r2SCAN on HSE06 geometries run on sapphire (aluminum(III) oxide), Hg-on-Al substitution, charge +1, spin 1, about C3 symmetry, nucleus: Al with 6 O at 1.82 to 1.97 Å, 2.9 Å from the atom with the most spin, mean of 3 alike (remark: the isotropic part lacks core polarization) finished: ²⁷Al isotropic hyperfine coupling constant = -5.35 MHz, axial part b of the aluminum-27 hyperfine interaction (A∥ = A_iso + 2b) = 0.28 MHz
harmonic transition-state theory on RPBE//rev-vdW-DF2 run on reaction ZrCp2Cl2* + AlI2* → ZrCp2Cl* + AlClI2* on Al-terminated D023-ZrAl3(110) finished: log10 of the backward rate constant in site⁻¹ s⁻¹ at 300 °C and unit coverages = 6.7
HSE06 on r2SCAN geometries run on amorphous InGaZnO4 (a-InGaZnO4), Zn atom (neighbours O at 1.86, 1.99, 2.13 and 2.20 Å; nearest metal Ga at 2.91 Å; 2.14 Å from the defect) at an O vacancy (charge +2; the missing O was bonded to 2 Ga and 1 Zn; nearest metals Zn at 2.1 Å, Ga at 2.4 Å, Zn at 2.9 Å, Ga at 2.9 Å and In at 3.1 Å) (remark: such values missed their lab check; a learned potential made the glass) finished: ⁶⁷Zn quadrupolar coupling constant C_Q = -39.9 MHz, electric field gradient asymmetry parameter = 0.67
HSE06 on r2SCAN geometries run on GaN (gallium mononitride) (P6_3mc), Zn_Ga at an (a+c)-type threading mixed dislocation, Burgers vector 1/3⟨11-23⟩, line along [0001], glide plane (1-100), lowest core structure found, one defect per 10.4 Å of line (remark: the same calculation in r2SCAN missed its lab check in Si; may not be converged with the cell's size; the clean core glided as it trapped holes) finished: Eb to the dislocation (Eb > 0 attractive), EF − E_VBM = 1 eV = 1.37 eV, Eb to the dislocation (Eb > 0 attractive), EF − E_VBM = 2.79 eV = 0.78 eV
rev-vdW-DF2 run on atomic H adsorbed on Ru(0001) precovered with 1.3 hfac per nm², 1.59 nm² cell, hfac: hexafluoroacetylacetonate (remark: this method missed its lab check on clean surfaces) finished: energy of formation from H2(g) = -0.61 eV
LAK on r2SCAN geometries run on non-crystalline Ga-Zn oxide of metal composition Ga:Zn = 2:1, O atom (bonded to 2 Ga and 1 Zn; 3.67 Å from the defect) at an O vacancy (charge +2; the missing O was bonded to 2 Ga and 1 Zn; nearest metals Zn at 1.8 Å, Ga at 2.1 Å, Ga at 2.6 Å, Zn at 3.0 Å and Ga at 3.3 Å) (remark: such values missed their lab check; a learned potential made the glass) finished: ¹⁷O C_Q = 2.07 MHz
HSE06 + a hydrogenic model with r2SCAN's band mass run on hexagonal cadmium monosulfide, Bi-on-Cd substitution (remark: spin-orbit coupling matters here, and is left out) finished: (+/0) charge transition level above the VBM = 2.20 eV, (+/0) charge transition level below the CBM = 0.03 eV
PBE0-D3(BJ)//ωB97X-D3(BJ) (ωB97X-V for some structures) run on the gas-phase oxidative addition Ru(PhEt) + HBr → RuH(PhEt)Br, PhEt: ethylbenzene (remark: the same calculation in ωB97M-V missed its lab check on transition metals' reaction enthalpies) finished: 298 K reaction enthalpy = -254.6 kJ/mol
harmonic transition-state theory on optB88-vdW//rev-vdW-DF2 run on reaction AlCl* → Al* + Cl* on Al/Rh-terminated RhAl(110) precovered with 5.9 Cl per nm², 1.01 nm² cell (remark: the same calculation in rev-vdW-DF2 missed its lab check on clean surfaces' barriers; any barrier to entering the layer is left out; only an estimate, as no saddle converged) finished: log10 of the reactive sticking coefficient at 300 °C, neglecting site blocking by the layer = 0.0
PBE0-D3(BJ)/SMD//B3LYP-D4 run on Si-N bond breaking in silicon nitride (modeled by the cluster Si(NH2)2(OH)-N(SiH3)2) by an aqueous etchant of HF plus HCl, 3 further explicit waters, etchant at 1 mol/L, its parts already together, associative path (remark: this method missed its lab check; the change with temperature is unreliable; probably overstates the barrier, as another protonated group would leave first; ωB97M-V's Si-N barriers are far below those from measured etch rates) finished: lg(k/s⁻¹) per bond from Eyring theory at 80 °C and c(preassociated etchant) = 1 mol/L = 4.7
ωB97X-D3(BJ) run on transition state of the gas-phase reaction CoCp(CO)2 + Si(OH)(OSiH3)3 → Co(OH)(CO)2 + Si(OSiH3)3(cyclo[CHCHCHCHCH]), triplet path; second reactant: a molecular model of a lone silanol; surface modeled: silica (remark: another of the model's groups binds in the highest saddle, which may lie too low) finished: length of the Co-C bond being cleaved = 2.31 Å, Mayer bond order of the scissile cobalt–carbon bond = 0.56, length of the Si-O bond being cleaved = 1.71 Å, Mayer bond order of the scissile silicon–oxygen bond = 1.00, r(Co–O) for the bond being formed = 2.18 Å, Mayer bond order of the incipient Co···O bond = 0.24
DFT (PBEsol) run on Ag (metallic silver) (Fm-3m), substitutional Mn next to a lattice vacancy, in the lowest form on its migration path finished: site-projected magnetic moment at the solute, μ_solute = 4.1 Bohr magnetons, defect-induced magnetic moment change ΔM = 4.5 Bohr magnetons